formula	symmetry	theory	density of states within about 0.2 eV of the Fermi energy [states/eV per atom]
W2NbS3Se3	Cm, #8	HSE06+D3(BJ)	0.249